Simulation summary

Crystal, System, Functional, Remark, Result
amorphous In-Ga oxide (In:Ga = 1:5), "Ga atom (bonded to 5 O; 2.81 Å from the defect) at interstitial H (charge +1; as a hydroxyl; nearest metals Ga at 2.4 Å, Ga at 2.5 Å, Ga at 2.6 Å, In at 2.8 Å and Ga at 2.8 Å)", r²SCAN, such values missed their lab check; a learned potential made the glass, ⁷¹Ga QCC (C_Q) -14.2 MHz; EFG tensor asymmetry 0.80
amorphous Ga2O3, "Ga atom (bonded to 5 O; 3.24 Å from the defect) at an O vacancy holding two H (charge +2; as one H on metal and a hydroxyl; the missing O was bonded to 3 Ga; nearest metals Ga at 1.8 Å, Ga at 1.9 Å, Ga at 2.3 Å, Ga at 3.0 Å and Ga at 3.7 Å)", LAK on r²SCAN geometries, such values missed their lab check; a learned potential made the glass, ⁷¹Ga QCC (C_Q) 8.3 MHz
amorphous Ga-Zn oxide (Ga:Zn = 2:1), "Ga atom (with a share of the trapped electrons; neighbours O at 1.89, 1.90 and 1.99 Å; nearest metal Zn at 2.43 Å; 3.12 Å from the defect) at interstitial H (charge -1; as a hydroxyl; nearest metals Ga at 2.4 Å, Zn at 2.7 Å, Ga at 2.8 Å, Ga at 3.0 Å and Ga at 3.0 Å)", LAK on r²SCAN geometries, such values missed their lab check; a learned potential made the glass; metals trap two of the electrons, ⁷¹Ga QCC (C_Q) -23.3 MHz; EFG tensor asymmetry 0.58
amorphous GaZnO_x (Ga/Zn = 5/1), "Ga atom (bonded to 5 O at 1.91 to 2.07 Å), pristine, quenched model 6", r²SCAN, "such values missed their lab check; a learned potential made the glass; the sign means little, as η is near 1", ⁷¹Ga QCC (C_Q) -13.9 MHz; EFG tensor asymmetry 1
amorphous In-Ga oxide (In:Ga = 1:2), "Ga atom (bonded to 5 O at 1.89 to 1.99 Å), defect-free, quenched sample 6", HSE06 on r²SCAN geometries, "such values missed their lab check; a learned potential made the glass; the sign means little, as η is near 1", ⁷¹Ga QCC (C_Q) -11.7 MHz
a-InGaZnO (In:Ga:Zn = 2:3:1), "Ga atom (bonded to 4 O; 3.90 Å from the defect) at an O vacancy holding two H (charge 0; as two H on metals; the missing O was bonded to 2 In and 2 Ga; nearest metals Ga at 2.2 Å, In at 2.3 Å, In at 2.4 Å, Ga at 2.5 Å and In at 3.4 Å)", HSE06 on r²SCAN geometries, "such values missed their lab check; a learned potential made the glass; the sign means little, as η is near 1", ⁷¹Ga QCC (C_Q) 15.9 MHz
amorphous In-Ga-Zn oxide (In:Ga:Zn = 1:4:1), "Ga atom (bonded to 4 O; 2.97 Å from the defect) at interstitial H (charge -1; as a hydroxyl; nearest metals Ga at 2.5 Å, Zn at 2.7 Å, In at 2.7 Å, Ga at 3.0 Å and In at 3.0 Å)", HSE06 on r²SCAN geometries, "such values missed their lab check; a learned potential made the glass; it may ionize in a larger cell; metals trap two of the electrons, and in HSE06 such forms are almost never as stable as charge +1; includes a lasting rearrangement of the glass", ⁷¹Ga QCC (C_Q) 14.5 MHz
amorphous GaZnO_x (Ga/Zn = 1/1), "Ga atom (bonded to 5 O; to 4 O without the defect; 3.86 Å from the defect) at interstitial H (charge -1; as a hydroxyl; nearest metals Ga at 2.5 Å, Zn at 2.6 Å, Zn at 2.7 Å, Ga at 2.7 Å and Ga at 3.6 Å)", HSE06 on r²SCAN geometries, such values missed their lab check; a learned potential made the glass; metals trap two of the electrons; includes a lasting rearrangement of the glass, ⁷¹Ga QCC (C_Q) 19.1 MHz
amorphous InGaO_x (In/Ga = 1/1), "Ga atom (bonded to 4 O; 3.79 Å from the defect) at an O vacancy holding one H (charge +1; as H on metal; the missing O was bonded to 3 In and 1 Ga; nearest metals Ga at 1.9 Å, In at 2.3 Å, In at 2.6 Å, In at 2.7 Å and Ga at 3.6 Å)", r²SCAN, such values missed their lab check; a learned potential made the glass, ⁷¹Ga QCC (C_Q) 17.7 MHz; EFG tensor asymmetry 0.77